Relaxed structures from a DFT study of an O vacancy near the interface of Si4O5N2 on Si(001)

They can include metastable forms and reference structures, such as a clean host or a free molecule. Learned potentials proposed many of the starting structures, and made any amorphous part.

A reaction's end (FH7N22O53Si154), relaxed in r2SCAN:
237
Lattice="11.5491 0 0 0 11.5491 0 -0.5436 -0.5228 28.8671" pbc="T T T"
O 10.911 7.296 0.168
O 3.301 11.326 0.319
O 0.393 11.353 0.299
Si 10.298 11.415 0.503
Si 2.194 3.556 0.646
Si 9.297 3.842 0.568
O 5.144 6.026 0.588
Si 4.57 7.538 0.647
Si 4.944 11.255 0.616
Si 5.194 3.282 0.821
Si 9.465 7.45 1.006
Si 2.27 7.59 1.012
Si 1.844 11.353 1.118
Si 9.56 1.79 1.811
O 5.555 8.076 1.83
Si 5.467 5.237 2.032
Si 1.79 5.526 2.015
Si 9.551 9.58 1.965
Si 5.484 1.457 2.132
Si 1.835 1.83 2.229
Si 9.374 5.516 2.227
Si 5.534 9.667 2.279
Si 1.816 9.425 2.376
Si 7.581 1.725 3.262
Si 11.352 1.863 3.411
Si 7.385 5.607 3.414
Si 11.401 5.561 3.424
Si 7.613 9.656 3.389
Si 3.645 5.563 3.501
Si 11.338 9.458 3.515
Si 3.695 1.729 3.627
Si 3.688 9.57 3.734
Si 7.492 3.655 4.735
Si 7.495 7.613 4.703
Si 7.58 -0.061 4.817
Si 11.354 7.501 4.812
Si 11.361 11.452 4.783
Si 3.696 3.691 4.913
Si 11.376 3.707 4.859
Si 3.695 7.517 4.87
Si 3.638 11.453 5.047
Si 9.404 7.538 6.135
Si 5.654 -0.113 6.217
Si 9.474 -0.1 6.192
Si 1.744 3.689 6.238
Si 5.639 3.681 6.218
Si 9.412 3.707 6.163
Si 1.734 7.54 6.186
Si 5.637 7.562 6.182
Si 1.666 -0.107 6.253
Si 9.416 5.636 7.542
Si 1.708 9.482 7.534
Si 5.614 9.492 7.544
Si 9.442 9.485 7.509
Si 1.722 1.787 7.614
Si 5.622 1.774 7.594
Si 9.452 1.8 7.571
Si 1.744 5.636 7.581
Si 5.644 5.637 7.556
Si 3.678 1.762 8.924
Si 7.533 1.77 8.944
Si 3.695 5.647 8.925
Si 11.352 5.642 8.928
Si 3.651 9.508 8.867
Si 7.531 9.502 8.905
Si 11.356 9.496 8.903
Si 11.363 1.788 8.96
Si 7.531 5.642 8.951
Si -0.176 -0.151 10.315
Si 3.662 -0.16 10.286
Si 7.522 -0.15 10.32
Si -0.176 3.706 10.296
Si 3.686 3.686 10.265
Si 7.518 3.693 10.278
Si -0.175 7.6 10.274
Si 3.66 7.619 10.26
Si 7.526 7.6 10.278
Si 1.771 3.672 11.637
Si 5.598 3.69 11.638
Si 9.434 3.658 11.618
Si 9.457 7.641 11.623
Si 5.584 7.671 11.618
Si 1.766 -0.162 11.688
Si 5.567 -0.153 11.668
Si 9.452 -0.142 11.685
Si 1.746 7.593 11.66
Si 9.464 5.645 12.818
Si 1.768 5.614 12.947
Si 5.534 5.702 12.856
Si 5.573 1.762 13.03
Si 1.752 1.763 13.057
Si 9.438 1.773 13.056
Si 1.784 9.49 13.107
Si 5.626 9.533 13.121
Si 9.45 9.517 13.092
Si 7.515 5.785 14.046
Si -0.216 5.515 14.195
Si 3.69 5.676 14.323
Si -0.182 1.724 14.425
Si 7.489 1.717 14.408
Si 3.677 1.804 14.442
Si -0.172 9.492 14.455
Si 3.716 9.46 14.522
Si 7.566 9.645 14.54
Si 7.33 3.864 15.285
Si -0.134 7.404 15.532
Si 7.531 7.556 15.594
Si -0.278 3.68 15.718
Si 3.751 -0.115 15.816
Si 3.631 3.796 15.762
Si -0.232 -0.147 15.893
Si 3.739 7.484 15.881
Si 7.675 -0.006 16.112
Si 9.08 3.862 16.735
Si 5.64 4.451 16.804
Si 9.483 7.083 16.781
Si 1.683 6.898 16.921
Si 1.765 0.15 17.027
Si 1.688 4.4 16.982
Si 5.786 6.804 16.957
H 1.81 1.648 17.087
Si 5.601 -0.06 17.304
N 9.306 5.422 17.417
Si 9.713 0.092 17.727
O 8.331 2.731 17.769
O 5.373 10.098 18.214
O 6.071 3.942 18.342
O 1.365 7.795 18.264
N 5.645 1.335 18.415
N 9.752 7.63 18.417
H 0.207 3.341 18.487
O 1.665 3.656 18.514
O 6.289 6.969 18.516
O 9.523 10.221 18.517
Si 6.916 2.576 18.594
F 10.825 3.024 18.577
Si 9.704 6.007 18.954
Si 1.829 -0.103 19.361
O 11.154 5.509 19.471
Si 9.396 8.918 19.453
N 3.551 -0.131 19.609
O 3.426 8.638 19.554
Si 4.431 9.918 19.55
Si 1.821 8.338 19.712
Si 4.519 1.3 19.761
Si 10.761 1.258 19.91
N 0.991 1.418 19.925
Si 7.142 7.05 19.896
Si 1.855 2.977 20.033
N 7.801 8.654 20.033
O 7.398 2.293 20.103
N 8.489 5.909 20.131
N 1.194 9.945 20.073
N 3.44 2.51 20.511
O 1.397 7.071 20.723
O 7.533 -0.31 20.825
O 10.572 -0.07 20.844
Si 0.449 5.696 20.843
O 10.387 8.959 20.793
O 5.404 9.687 20.821
O 10.072 2.38 20.897
H 6.145 6.815 20.941
O 1.297 4.254 20.968
Si 7.008 9.729 21.083
Si 7.017 1.177 21.24
Si -0.112 10.164 21.179
N 5.333 1.17 21.32
Si 9.013 5.621 21.738
Si 3.846 1.615 22.047
N 10.748 5.85 22.045
H 2.849 0.544 22.063
O 8.63 4.128 22.218
Si 9.22 2.625 22.264
O 7.928 1.651 22.486
O 8.095 6.671 22.567
O 7.312 9.256 22.616
O 0.515 10.393 22.671
Si 7.228 7.798 23.324
O 5.639 7.412 23.369
O 3.93 2.049 23.619
O 10.15 2.419 23.561
Si 10.955 6.151 23.731
H 1.205 4.671 23.774
O 10.798 7.736 24.082
Si 1 10.897 24.16
N 0.861 5.454 24.315
O 3.225 8.089 24.33
O 2.513 -0.065 24.354
H 7.079 4.363 24.352
O 9.642 5.522 24.469
O 0.058 0.562 24.65
Si 4.703 7.509 24.686
Si 3.577 1.046 24.898
Si 10.479 1.67 24.949
N 7.831 7.741 24.926
N 0.874 9.487 25.118
N 7.106 4.948 25.176
Si 8.382 6.08 25.327
Si 10.903 8.756 25.346
O 4.914 0.282 25.405
O 4.595 6.027 25.378
O 9.785 9.916 25.432
Si 2.193 8.505 25.534
O 9.206 0.924 25.619
N 5.373 8.621 25.817
O 10.989 2.804 25.971
Si 1.347 5.552 25.97
Si 7.054 8.831 26.034
N 7.267 10.554 26.018
O 3.028 1.96 26.116
Si 5.729 5.145 26.171
O 1.804 7.082 26.209
Si 8.895 11.014 26.246
O 2.476 4.474 26.4
Si 5.927 -0.076 26.643
O 2.954 9.386 26.645
O 10.88 7.923 26.728
N 5.095 3.672 26.793
Si 3.401 3.287 27.01
N 0.004 5.263 27.016
N 8.868 6.159 26.951
Si 4.447 9.106 27.166
O 6.488 1.3 27.294
Si -0.399 3.622 27.348
O 6.29 6.037 27.42
Si 10.458 6.517 27.431
O 7.447 8.385 27.554
O 9.216 11 27.84
Si 6.078 2.753 27.925
N 5.092 10.546 27.871
Si 7.622 6.8 27.952
O 0.721 2.83 28.191
O 4.367 7.894 28.215
O 9.891 3.601 28.327
O 7.432 3.446 28.474
H 1.208 7.315 28.524
N 3.189 2.98 28.724

A reaction's end (FH7N22O53Si154), relaxed in r2SCAN:
237
Lattice="11.5491 0 0 0 11.5491 0 -0.5436 -0.5228 28.8671" pbc="T T T"
O 10.906 7.284 0.162
O 3.308 11.328 0.333
O 0.398 11.355 0.314
Si 10.304 11.399 0.535
Si 9.297 3.839 0.552
O 5.155 6.025 0.593
Si 4.95 11.257 0.634
Si 2.216 3.577 0.711
Si 4.577 7.536 0.656
Si 5.193 3.283 0.829
Si 9.464 7.445 1.005
Si 2.279 7.588 1.018
Si 1.851 11.357 1.129
Si 9.566 1.788 1.807
O 5.56 8.07 1.841
Si 5.479 5.235 2.036
Si 9.559 9.567 1.979
Si 5.492 1.458 2.138
Si 1.811 5.54 2.052
Si 9.391 5.507 2.218
Si 1.852 1.825 2.253
Si 5.541 9.662 2.288
Si 1.823 9.423 2.379
Si 7.592 1.718 3.259
Si 11.356 1.856 3.409
Si 7.402 5.596 3.409
Si 11.407 5.556 3.429
Si 7.621 9.646 3.393
Si 3.669 5.565 3.518
Si 11.347 9.445 3.52
Si 3.71 1.716 3.641
Si 3.695 9.563 3.738
Si 7.501 3.643 4.729
Si 7.505 7.601 4.698
Si 7.589 -0.069 4.814
Si 11.359 7.49 4.814
Si 11.365 11.443 4.777
Si 3.706 3.682 4.914
Si 11.379 3.696 4.854
Si 3.708 7.514 4.877
Si 3.649 11.44 5.055
Si 9.41 7.525 6.132
Si 9.482 -0.113 6.187
Si 1.747 3.674 6.224
Si 5.65 3.664 6.21
Si 9.417 3.692 6.156
Si 1.74 7.525 6.18
Si 5.65 7.551 6.179
Si 1.669 11.429 6.245
Si 5.667 11.42 6.217
Si 5.652 5.619 7.539
Si 9.421 5.619 7.53
Si 1.708 9.467 7.522
Si 5.626 9.476 7.543
Si 9.448 9.472 7.501
Si 1.723 1.774 7.599
Si 5.63 1.76 7.586
Si 9.458 1.786 7.562
Si 1.743 5.616 7.561
Si 3.65 9.488 8.849
Si 3.678 1.747 8.903
Si 7.54 1.755 8.933
Si 11.368 1.775 8.948
Si 3.695 5.619 8.889
Si 7.534 5.619 8.933
Si 11.357 5.619 8.911
Si 7.544 9.481 8.899
Si 11.361 9.474 8.893
Si 3.679 3.671 10.239
Si 3.651 7.581 10.216
Si -0.171 -0.169 10.295
Si 3.649 -0.175 10.26
Si 7.526 -0.167 10.303
Si -0.171 3.689 10.285
Si 7.523 3.677 10.264
Si -0.169 7.573 10.255
Si 7.539 7.569 10.259
Si 5.556 -0.167 11.628
Si 1.776 3.669 11.624
Si 5.589 3.679 11.603
Si 9.438 3.659 11.602
Si 1.754 7.536 11.633
Si 5.574 7.622 11.556
Si 9.468 7.571 11.608
Si 1.762 -0.173 11.676
Si 9.459 -0.159 11.661
Si 5.54 5.681 12.829
Si 9.538 5.604 12.863
Si 1.747 1.762 13.042
Si 5.535 1.751 12.985
Si 9.45 1.764 13.021
Si 1.732 5.586 12.966
Si 1.809 9.445 13.049
Si 5.569 9.486 13.028
Si 9.458 9.475 13.028
Si 7.533 5.739 14.003
Si 7.47 1.739 14.312
Si -0.187 5.286 14.303
Si 3.695 5.66 14.286
Si -0.191 1.754 14.411
Si 3.664 1.807 14.437
Si -0.152 9.342 14.364
Si 7.511 9.523 14.389
Si 3.715 9.428 14.5
Si 7.317 3.847 15.28
Si -0.118 7.282 15.486
Si 7.516 7.505 15.557
Si -0.121 -0.248 15.707
Si 3.608 3.812 15.745
Si 3.71 -0.137 15.792
Si 7.441 -0.105 15.867
Si 3.732 7.455 15.856
Si -0.257 3.373 16.134
Si 9.065 3.855 16.728
Si 9.486 7.068 16.735
Si 5.625 4.425 16.794
Si 5.774 6.782 16.937
Si 1.685 6.888 16.926
Si 1.751 0.161 17.041
H 1.901 1.644 16.968
Si 9.486 11.12 16.992
Si 1.719 4.391 17.085
Si 5.527 -0.058 17.312
F -0.285 2.26 17.448
N 9.245 5.438 17.415
O 8.347 2.678 17.749
O 1.38 7.884 18.213
O 5.34 10.095 18.205
O 6.09 3.924 18.328
N 5.681 1.318 18.431
N 9.755 7.675 18.371
O 9.485 10.32 18.393
O 6.286 6.993 18.49
Si 6.948 2.567 18.591
O 2.082 3.734 18.568
Si 9.685 6.041 18.932
H 10.096 1.327 19.057
Si 1.839 -0.012 19.388
Si 9.38 8.979 19.38
O 11.118 5.483 19.451
N 3.564 -0.077 19.612
O 3.409 8.686 19.596
Si 4.419 9.957 19.564
Si 1.796 8.404 19.681
Si 4.564 1.335 19.803
Si 7.135 7.108 19.868
N 1.073 1.519 20.019
Si 1.962 3.075 20.042
N 7.795 8.722 19.976
O 7.456 2.323 20.102
N 8.481 5.976 20.123
N 1.18 10.025 20.052
Si 10.902 1.419 20.27
N 3.518 2.544 20.594
O 1.329 7.14 20.673
O 10.358 9.097 20.71
O 7.602 -0.273 20.827
Si 0.432 5.728 20.812
O 5.423 9.751 20.813
H 6.143 6.91 20.925
O 1.335 4.337 20.964
O 10.658 0.046 21.088
Si 7.027 9.783 21.069
Si 7.084 1.214 21.246
O 10.284 2.61 21.186
Si -0.083 10.21 21.208
N 5.403 1.176 21.348
Si 8.996 5.691 21.734
N 10.735 5.892 22.029
H 2.956 0.512 22.099
Si 3.914 1.622 22.088
O 8.553 4.224 22.259
Si 9.22 2.764 22.41
O 7.993 1.697 22.491
O 8.094 6.755 22.552
O 7.316 9.303 22.6
O 0.6 10.277 22.686
Si 7.215 7.855 23.325
O 5.627 7.468 23.371
O 3.96 2.059 23.66
H 1.218 4.72 23.748
Si 10.953 6.188 23.719
O 10.029 2.591 23.779
O 10.809 7.775 24.072
Si 0.994 10.892 24.162
H 7.047 4.429 24.314
N 0.848 5.475 24.311
O 2.485 -0.031 24.388
O 3.209 8.121 24.351
O -0.014 0.559 24.505
O 9.634 5.574 24.459
Si 4.691 7.539 24.693
Si 3.573 1.058 24.928
N 7.821 7.776 24.927
Si 10.489 1.677 25.014
N 7.093 4.977 25.162
N 0.863 9.518 25.172
Si 8.367 6.111 25.319
O 4.899 0.276 25.432
O 4.585 6.049 25.37
Si 10.896 8.77 25.359
O 9.773 9.923 25.45
Si 2.181 8.522 25.565
O 9.243 0.933 25.728
N 5.364 8.64 25.83
O -0.401 2.717 26.044
Si 1.335 5.559 25.968
Si 7.045 8.85 26.047
N 7.264 10.571 26.034
O 3.024 1.969 26.147
Si 5.718 5.164 26.164
O 1.793 7.088 26.219
Si 8.894 11.008 26.291
O 2.463 4.483 26.407
Si 5.923 -0.065 26.662
O 10.869 7.912 26.724
O 2.948 9.389 26.68
N 5.086 3.692 26.797
N 8.851 6.169 26.945
Si 3.394 3.305 27.027
N -0.009 5.255 27.01
Si 4.447 9.116 27.186
O 6.484 1.318 27.299
Si -0.379 3.615 27.378
O 6.279 6.051 27.415
Si 10.443 6.509 27.425
O 7.438 8.394 27.563
Si 6.066 2.769 27.929
N 5.097 10.553 27.891
O 9.198 10.944 27.882
Si 7.612 6.807 27.953
O 4.378 7.897 28.229
O 0.691 2.864 28.306
O 9.839 3.577 28.254
O 7.404 3.469 28.502
H 1.206 7.294 28.531
N 3.185 3 28.742

A reaction's end (FH7N22O53Si154), relaxed in r2SCAN:
237
Lattice="11.5491 0 0 0 11.5491 0 -0.5436 -0.5228 28.8671" pbc="T T T"
O 10.91 7.288 0.166
O 3.301 11.323 0.321
O 0.393 11.35 0.301
Si 10.298 11.411 0.504
Si 9.296 3.838 0.568
O 5.147 6.022 0.59
Si 4.57 7.534 0.649
Si 4.944 11.25 0.618
Si 2.195 3.554 0.651
Si 5.195 3.28 0.823
Si 9.464 7.444 1.004
Si 2.271 7.586 1.012
Si 1.844 11.35 1.119
Si 9.559 1.786 1.812
O 5.553 8.071 1.834
Si 5.468 5.233 2.035
Si 1.791 5.524 2.018
Si 9.55 9.575 1.963
Si 5.484 1.454 2.132
Si 1.836 1.826 2.231
Si 9.374 5.512 2.227
Si 5.533 9.662 2.281
Si 1.817 9.421 2.376
Si 7.581 1.721 3.263
Si 11.352 1.859 3.411
Si 7.386 5.604 3.416
Si 11.401 5.558 3.425
Si 7.613 9.652 3.389
Si 3.646 5.56 3.503
Si 11.338 9.454 3.514
Si 3.696 1.725 3.629
Si 3.688 9.567 3.736
Si 7.493 3.651 4.736
Si 7.495 7.61 4.703
Si 7.58 -0.065 4.818
Si 11.354 7.498 4.811
Si 11.361 11.449 4.782
Si 3.697 3.688 4.915
Si 11.377 3.704 4.859
Si 3.696 7.514 4.871
Si 3.639 11.449 5.05
Si 9.405 7.535 6.135
Si 9.476 -0.103 6.191
Si 1.744 3.687 6.238
Si 5.64 3.677 6.219
Si 9.412 3.704 6.163
Si 1.734 7.537 6.186
Si 5.638 7.559 6.184
Si 5.656 11.431 6.221
Si 1.665 -0.111 6.252
Si 9.418 5.634 7.541
Si 1.707 9.479 7.535
Si 5.616 9.486 7.549
Si 9.444 9.482 7.507
Si 1.722 1.784 7.613
Si 5.624 1.771 7.595
Si 9.453 1.797 7.57
Si 1.744 5.633 7.581
Si 5.645 5.634 7.557
Si 3.677 1.759 8.923
Si 7.536 1.766 8.945
Si 3.695 5.644 8.924
Si 11.353 5.64 8.928
Si 3.648 9.505 8.869
Si 7.537 9.497 8.906
Si 11.355 9.492 8.903
Si 11.363 1.785 8.96
Si 7.534 5.639 8.951
Si -0.177 -0.154 10.314
Si 3.661 -0.162 10.285
Si 7.525 -0.154 10.319
Si -0.175 3.704 10.295
Si 3.685 3.684 10.263
Si 7.523 3.691 10.277
Si -0.176 7.597 10.275
Si 3.658 7.614 10.262
Si 7.534 7.595 10.28
Si 1.77 3.669 11.638
Si 5.599 3.69 11.631
Si 9.438 3.654 11.62
Si 9.463 7.629 11.634
Si 5.587 7.676 11.61
Si 1.764 -0.165 11.687
Si 5.568 -0.154 11.664
Si 9.453 -0.147 11.686
Si 1.741 7.588 11.664
Si 9.476 5.631 12.835
Si 5.537 5.706 12.839
Si 5.574 1.762 13.022
Si 1.767 5.606 12.955
Si 1.75 1.76 13.056
Si 9.438 1.769 13.057
Si 1.786 9.488 13.106
Si 5.624 9.536 13.119
Si 9.449 9.512 13.094
Si 7.512 5.788 14.036
Si -0.207 5.508 14.23
Si 3.701 5.688 14.307
Si -0.182 1.708 14.43
Si 7.487 1.719 14.404
Si 3.68 1.804 14.432
Si -0.17 9.483 14.45
Si 3.716 9.465 14.525
Si 7.562 9.653 14.539
Si 7.307 3.868 15.273
Si -0.13 7.407 15.546
Si 7.518 7.559 15.581
Si -0.273 3.65 15.748
Si 3.627 3.807 15.726
Si 3.753 -0.105 15.816
Si -0.231 -0.164 15.892
Si 3.735 7.485 15.879
Si 7.669 0.005 16.114
Si 9.036 3.882 16.738
Si 5.621 4.456 16.805
Si 9.469 7.099 16.767
Si 1.683 6.891 16.935
Si 1.764 0.154 17.021
Si 1.738 4.391 17.041
Si 5.782 6.809 16.955
H 1.782 1.654 17.074
Si 5.597 -0.044 17.314
N 9.304 5.437 17.409
Si 9.711 0.108 17.716
O 8.309 2.752 17.776
H -0.316 3.224 17.858
O 5.38 10.109 18.217
O 6.052 3.953 18.343
O 1.375 7.804 18.267
N 5.636 1.347 18.427
N 9.726 7.659 18.396
O 1.992 3.7 18.519
O 6.296 6.982 18.508
O 9.51 10.251 18.525
Si 6.897 2.589 18.608
F 10.824 3.158 18.73
Si 9.706 6.039 18.944
Si 1.833 -0.09 19.354
Si 9.387 8.938 19.447
O 11.171 5.594 19.451
N 3.553 -0.123 19.606
O 3.438 8.646 19.553
Si 4.435 9.931 19.553
Si 1.833 8.348 19.715
Si 4.513 1.312 19.783
Si 10.783 1.271 19.922
N 0.999 1.441 19.892
Si 7.144 7.062 19.893
Si 1.873 3.008 19.996
N 7.797 8.668 20.036
O 7.389 2.306 20.113
N 8.495 5.925 20.123
N 1.202 9.955 20.068
N 3.43 2.497 20.556
O 1.412 7.092 20.736
O 7.542 -0.299 20.836
O 10.591 -0.064 20.839
Si 0.457 5.717 20.83
O 10.39 8.967 20.779
O 5.406 9.702 20.826
O 10.074 2.376 20.91
O 1.281 4.269 20.936
H 6.145 6.82 20.934
Si 7.009 9.742 21.091
Si -0.102 10.164 21.174
N 5.333 1.162 21.336
Si 7.014 1.185 21.25
Si 9.019 5.632 21.731
N 10.752 5.859 22.037
H 2.869 0.502 22.086
Si 3.839 1.599 22.065
O 8.633 4.138 22.209
Si 9.218 2.634 22.271
O 7.924 1.664 22.495
O 8.097 6.678 22.561
O 7.311 9.261 22.622
O 0.517 10.383 22.669
Si 7.227 7.8 23.323
O 5.638 7.412 23.367
O 3.919 2.041 23.635
O 10.144 2.43 23.571
Si 10.955 6.149 23.725
H 1.219 4.682 23.761
O 10.795 7.732 24.081
Si 0.996 10.89 24.161
H 7.075 4.363 24.345
N 0.859 5.45 24.313
O 3.223 8.086 24.331
O 2.507 -0.075 24.371
O 9.641 5.52 24.463
O 0.049 0.555 24.639
Si 4.702 7.505 24.685
Si 3.571 1.037 24.91
Si 10.476 1.666 24.95
N 7.83 7.737 24.926
N 0.871 9.48 25.12
N 7.105 4.943 25.172
Si 8.381 6.075 25.322
Si 10.9 8.75 25.346
O 4.911 0.274 25.412
O 4.595 6.022 25.375
O 9.783 9.911 25.434
Si 2.191 8.5 25.536
O 9.204 0.92 25.62
N 5.372 8.615 25.818
O 10.995 2.791 25.977
Si 1.346 5.546 25.967
Si 7.053 8.826 26.034
N 7.266 10.549 26.021
O 3.025 1.949 26.132
Si 5.728 5.14 26.167
O 1.804 7.076 26.21
Si 8.893 11.01 26.247
O 2.475 4.468 26.398
Si 5.926 -0.082 26.646
O 2.952 9.378 26.649
O 10.878 7.916 26.728
N 5.093 3.668 26.792
N 8.867 6.151 26.948
Si 3.4 3.283 27.012
N 0.004 5.256 27.014
Si 4.447 9.1 27.168
O 6.486 1.295 27.298
Si -0.397 3.616 27.35
O 6.289 6.03 27.417
Si 10.456 6.51 27.429
O 7.447 8.379 27.553
O 9.216 10.997 27.841
Si 6.078 2.749 27.924
Si 7.621 6.793 27.948
N 5.092 10.539 27.874
O 0.722 2.827 28.197
O 4.369 7.888 28.217
O 9.891 3.596 28.328
O 7.432 3.442 28.473
H 1.206 7.311 28.525
N 3.189 2.982 28.729

A reaction's end (FH7N22O53Si154), relaxed in r2SCAN:
237
Lattice="11.5491 0 0 0 11.5491 0 -0.5436 -0.5228 28.8671" pbc="T T T"
O 10.898 7.361 0.148
O 0.385 11.344 0.326
O 3.292 11.306 0.325
Si 9.288 3.845 0.524
O 5.125 6.028 0.57
Si 4.567 7.549 0.618
Si 4.938 11.257 0.613
Si 10.294 11.346 0.585
Si 5.167 3.285 0.815
Si 2.221 3.607 0.764
Si 9.456 7.466 0.998
Si 2.28 7.594 1.028
Si 1.843 11.354 1.133
Si 9.575 1.784 1.785
O 5.607 8.088 1.754
Si 5.473 5.243 2.011
Si 9.562 9.55 2.039
Si 5.488 1.458 2.118
Si 1.832 5.558 2.093
Si 9.402 5.511 2.194
Si 1.863 1.82 2.263
Si 5.554 9.66 2.258
Si 1.822 9.423 2.39
Si 7.597 1.711 3.237
Si 11.359 1.841 3.402
Si 11.408 5.548 3.431
Si 7.408 5.59 3.384
Si 7.611 9.635 3.41
Si 3.695 5.569 3.532
Si 3.723 1.699 3.642
Si 11.361 9.424 3.55
Si 3.715 9.545 3.723
Si 7.51 3.634 4.706
Si 7.509 7.583 4.696
Si 7.593 -0.07 4.81
Si 11.384 3.682 4.848
Si 11.371 7.469 4.831
Si 11.374 11.433 4.782
Si 3.722 3.669 4.908
Si 3.729 7.51 4.886
Si 3.67 11.418 5.049
Si 9.421 3.678 6.146
Si 9.415 7.508 6.133
Si 5.669 3.646 6.197
Si 1.759 3.657 6.212
Si 1.757 7.505 6.184
Si 5.667 7.534 6.187
Si 1.687 11.411 6.239
Si 5.68 11.405 6.219
Si 9.488 11.423 6.185
Si 5.671 5.592 7.531
Si 9.429 5.601 7.527
Si 1.724 9.45 7.519
Si 5.646 9.46 7.545
Si 9.456 9.456 7.499
Si 5.646 1.747 7.581
Si 1.742 1.758 7.591
Si 9.467 1.773 7.558
Si 1.761 5.593 7.556
Si 3.668 9.465 8.847
Si 3.696 1.728 8.896
Si 7.553 1.734 8.933
Si -0.166 1.753 8.937
Si 3.717 5.585 8.876
Si 7.546 5.595 8.934
Si 11.371 5.597 8.9
Si 7.558 9.462 8.905
Si 11.374 9.454 8.885
Si 3.697 3.647 10.236
Si -0.152 7.548 10.245
Si 3.683 7.542 10.197
Si 7.54 -0.186 10.305
Si -0.156 3.667 10.273
Si 7.537 3.653 10.266
Si 7.546 7.545 10.26
Si -0.154 11.358 10.286
Si 3.677 11.354 10.251
Si 5.574 -0.187 11.634
Si 1.789 3.624 11.614
Si 9.459 3.611 11.597
Si 5.603 3.658 11.605
Si 1.789 7.5 11.6
Si 5.584 7.612 11.569
Si 9.482 7.552 11.595
Si 1.787 -0.203 11.656
Si 9.478 -0.191 11.655
Si 9.509 5.572 12.832
Si 5.553 5.662 12.83
Si 1.782 5.549 12.943
Si 1.76 1.721 13.035
Si 5.558 1.735 12.985
Si 9.467 1.723 13.027
Si 1.865 9.399 13.002
Si 9.468 9.441 13.02
Si 5.594 9.474 13.052
Si 7.535 5.722 14.021
Si -0.181 5.381 14.239
Si 7.484 1.704 14.318
Si 3.716 5.65 14.296
Si -0.087 9.302 14.272
Si -0.166 1.65 14.42
Si 3.678 1.792 14.424
Si 7.532 9.533 14.409
Si 3.724 9.445 14.521
Si 7.366 3.816 15.284
Si -0.093 7.314 15.505
Si 7.541 7.5 15.559
Si 3.645 3.788 15.736
Si -0.117 11.152 15.662
Si 3.704 -0.102 15.831
Si -0.219 3.562 15.832
Si 7.521 -0.114 15.883
Si 3.751 7.452 15.861
Si 9.121 3.842 16.736
Si 9.508 7.066 16.746
Si 5.662 4.402 16.803
H 1.608 1.672 16.942
Si 5.796 6.76 16.928
Si 1.705 6.882 16.938
Si 1.694 0.178 17.036
Si 9.576 -0.307 17.071
Si 1.747 4.366 17.064
Si 5.579 -0.051 17.297
N 9.325 5.417 17.398
F 10.124 1.02 17.788
O 8.36 2.765 17.775
O 1.386 7.872 18.224
O 5.366 10.103 18.195
O 9.375 10.229 18.32
N 5.734 1.32 18.43
O 6.091 3.922 18.354
N 9.769 7.637 18.385
O 2.082 3.714 18.544
O 6.295 6.946 18.484
Si 6.981 2.579 18.615
Si 9.714 6.012 18.937
Si 9.342 8.968 19.34
Si 1.868 0.024 19.398
H 10.354 2.476 19.407
O 11.15 5.466 19.463
Si 4.436 9.968 19.547
N 3.596 -0.056 19.6
O 3.414 8.706 19.569
Si 1.802 8.429 19.685
Si 4.622 1.338 19.797
Si 7.138 7.05 19.867
N 7.78 8.661 19.978
N 1.202 10.05 20.048
N 1.186 1.57 20.085
O 7.533 2.29 20.107
Si 2.061 3.114 20.053
N 8.494 5.92 20.113
Si 11.038 1.676 20.416
O 10.601 0.124 20.574
N 3.623 2.595 20.58
O 1.336 7.167 20.683
O 10.318 9.159 20.67
O 7.626 -0.321 20.821
Si 0.461 5.746 20.82
O 5.423 9.742 20.805
H 6.141 6.825 20.914
O 1.405 4.375 20.956
Si 7.029 9.744 21.055
Si -0.164 10.336 21.058
Si 7.144 1.176 21.242
N 5.46 1.169 21.344
Si 9.009 5.639 21.726
O 10.598 2.4 21.811
N 10.745 5.885 22.025
H 3.015 0.556 22.074
Si 3.983 1.654 22.078
O 8.623 4.145 22.218
O 8.035 1.624 22.509
O 8.077 6.686 22.547
Si 9.237 2.711 22.636
O 7.316 9.259 22.585
O 0.395 10.56 22.582
O 5.613 7.438 23.345
Si 7.205 7.812 23.303
O 3.995 2.097 23.65
Si 10.94 6.2 23.713
H 1.16 4.691 23.779
O 10.778 7.788 24.047
Si 0.885 11.015 24.092
O 9.664 2.673 24.172
O 2.381 0.093 24.325
N 0.835 5.49 24.309
O 3.197 8.137 24.282
H 7.064 4.382 24.369
O -0.139 0.642 24.524
O 9.622 5.586 24.455
Si 4.669 7.543 24.657
Si 3.531 1.103 24.899
N 7.794 7.774 24.911
N 0.829 9.573 25.032
Si 10.425 1.718 25.211
N 7.083 4.987 25.177
Si 8.357 6.123 25.318
Si 10.874 8.81 25.311
O 4.827 0.271 25.416
O 4.568 6.066 25.365
O 9.742 9.953 25.442
Si 2.152 8.582 25.466
N 5.329 8.658 25.789
Si 1.323 5.612 25.963
Si 7.008 8.86 26.017
N 7.239 10.587 26.023
O 9.305 0.931 26.066
O 2.996 2.024 26.119
O -0.292 2.743 26.12
Si 5.701 5.186 26.166
O 1.761 7.158 26.152
O 2.446 4.541 26.434
Si 8.87 10.963 26.385
Si 5.88 -0.057 26.632
O 2.913 9.453 26.586
O 10.872 7.972 26.691
N 5.063 3.717 26.796
N 8.848 6.22 26.939
Si 3.371 3.341 27.023
N -0.013 5.32 27.02
Si 4.392 9.136 27.136
O 6.435 1.329 27.266
Si -0.38 3.688 27.419
O 6.266 6.066 27.42
Si 10.438 6.58 27.412
O 7.385 8.412 27.54
Si 6.034 2.773 27.917
Si 7.596 6.838 27.945
N 5.059 10.555 27.862
O 9.126 10.72 27.964
O 9.769 3.635 28.182
O 4.281 7.906 28.165
O 0.607 2.953 28.439
O 7.367 3.455 28.521
H 1.208 7.279 28.536
N 3.153 3.005 28.733
